## NbGe₂ in #139, (001) surface, slab thickness = 17.0 Å
PBEsol results
density of states within about 0.2 eV of the Fermi energy: 0.321 states/eV per atom

## LiRh₂As in #225, (110) surface, slab thickness = 4.1 Å
PBEsol results
density of states within about 0.2 eV of the Fermi energy: 0.748 states/eV per atom

## TiSnS₄ in #12
PBE+D3(BJ) results
density of states within about 0.2 eV of the Fermi energy: 0.168 states/eV per atom

## ordered TaAs₀.₅P₀.₅ in #187, (112̄0) surface, slab thickness = 6.7 Å
PBE results
remark: doubtful
density of states within about 0.2 eV of the Fermi energy: 0.235 states/eV per atom

## CrB₂, (112̄0)-oriented slab, thickness ~7 Å, W replacing the outermost Cr atoms
LDA results
density of states within about 0.2 eV of the Fermi energy: 0.683 states/eV per atom
DOS spin polarization near E_F: 9.74 %
maximum site-projected spin moment: 0.235 μ_B

## hcp Ni in P63/mmc, (0001) surface, 10.2 Å film
LDA results
density of states within about 0.2 eV of the Fermi energy: 1.954 states/eV per atom
DOS spin polarization near E_F: -81.06 %
maximum site-projected spin moment: 0.608 μ_B

## TlPb in #166, (112̄0) surface, slab thickness = 6.9 Å
AM05 results
density of states within about 0.2 eV of the Fermi energy: 0.523 states/eV per atom

## Nb₂Mo₃ in #12
rev-vdW-DF2 results
density of states within about 0.2 eV of the Fermi energy: 0.552 states/eV per atom

## CoSnCl₆ in #146, two-dimensional crystal, 1L
rev-vdW-DF2 results
density of states within about 0.2 eV of the Fermi energy: 0.827 states/eV per atom
DOS spin polarization near E_F: -99.90 %
maximum site-projected spin moment: 2.465 μ_B

## Ni₃Au₂ in #166, (101̄1) surface, slab thickness = 7.0 Å
PBEsol results
density of states within about 0.2 eV of the Fermi energy: 1.391 states/eV per atom
DOS spin polarization near E_F: -69.57 %
maximum site-projected spin moment: 0.789 μ_B

## NbNBr in #156
PBEsol results
density of states within about 0.2 eV of the Fermi energy: 1.058 states/eV per atom
mean magnitude of the group velocity on the Fermi surface: 2.196 10⁵ m/s

## Ni2PI in Pmn21, (100) surface, 3.5 Å film
r2SCAN+rVV10 results
density of states within about 0.2 eV of the Fermi energy: 0.589 states/eV per atom

## ordered Ta₀.₅Nb₀.₅N in #187, (112̄0) surface, slab thickness = 8.8 Å
PBE results
density of states within about 0.2 eV of the Fermi energy: 0.472 states/eV per atom

## CuSnO₂ in #99
rev-vdW-DF2 results
density of states within about 0.2 eV of the Fermi energy: 0.356 states/eV per atom

## LaMn2Si2 in I4/mmm, (101) surface, 11.3 Å film
revPBE results
density of states within about 0.2 eV of the Fermi energy: 0.759 states/eV per atom
DOS spin polarization near E_F: -18.28 %
maximum site-projected spin moment: 2.995 μ_B

## RuCoSi₂, (001)-oriented slab, thickness ~9 Å, Pd replacing the outermost Ru atoms
PBEsol results
density of states within about 0.2 eV of the Fermi energy: 0.638 states/eV per atom

## Ni₂Cu₃ in #12, (001) surface, slab thickness = 8.0 Å
PBEsol results
remark: doubtful
density of states within about 0.2 eV of the Fermi energy: 1.066 states/eV per atom

## TaMoSe4 in C2/m, sheet, 1 layer
r²SCAN results
density of states within about 0.2 eV of the Fermi energy: 0.541 states/eV per atom

## NbMo in #65
PW91 results
density of states within about 0.2 eV of the Fermi energy: 0.608 states/eV per atom
mean magnitude of the group velocity on the Fermi surface: 7.888 10⁵ m/s

## B31 NiSi, (100) surface, slab thickness = 10.2 Å
PBEsol results
density of states within about 0.2 eV of the Fermi energy: 0.432 states/eV per atom

## V₂NbTa₂C₅ in #71, (010) surface, slab thickness = 6.6 Å
PBE results
density of states within about 0.2 eV of the Fermi energy: 0.470 states/eV per atom

## Ti in #225, (110) surface, slab thickness = 8.6 Å
r²SCAN results
density of states within about 0.2 eV of the Fermi energy: 1.209 states/eV per atom

## Zr, (0001)-oriented slab, thickness ~13 Å, Sc replacing the outermost Zr atoms
BLYP results
density of states within about 0.2 eV of the Fermi energy: 1.263 states/eV per atom

## ordered Ta₀.₅Nb₀.₅Ru in #123
r²SCAN results
density of states within about 0.2 eV of the Fermi energy: 0.796 states/eV per atom
mean magnitude of the group velocity on the Fermi surface: 4.237 10⁵ m/s
G_H: 90.34 GPa
Hill-averaged Young's modulus: 241.7 GPa
elastic stiffness constant C11: 437.4 GPa
elastic stiffness constant C12: 144.3 GPa

## TiMoAlC in P-3m1
PBEsol results
density of states within about 0.2 eV of the Fermi energy: 0.304 states/eV per atom
G_H: 128.6 GPa
Hill-averaged Young's modulus: 309.2 GPa
elastic stiffness constant C11: 336.5 GPa
elastic stiffness constant C12: 76.66 GPa
elastic stiffness constant C13: 105.5 GPa

## AlIn3Sb2Bi2 in Fmm2, sheet, 2 layers
PBE+D3(BJ) results
remark: doubtful
density of states within about 0.2 eV of the Fermi energy: 0.169 states/eV per atom

## NiRu in P4/mmm, (101) surface, 8.5 Å film
AM05 results
density of states within about 0.2 eV of the Fermi energy: 1.569 states/eV per atom

## Ti2NbN3 in Immm, (010) surface, 4.3 Å film
PBE results
density of states within about 0.2 eV of the Fermi energy: 0.596 states/eV per atom

## CsCl-type NiAl, (110) surface, slab thickness = 12.1 Å
PBEsol results
density of states within about 0.2 eV of the Fermi energy: 0.434 states/eV per atom

## Ti₃MoCo₂ in #42, (110) surface, slab thickness = 4.3 Å
LDA results
density of states within about 0.2 eV of the Fermi energy: 1.196 states/eV per atom

## Zr₄AgCu in #12
LDA results
density of states within about 0.2 eV of the Fermi energy: 0.668 states/eV per atom

## Mo, (110) surface, slab thickness = 4.5 Å
r2SCAN+rVV10 results
density of states within about 0.2 eV of the Fermi energy: 0.975 states/eV per atom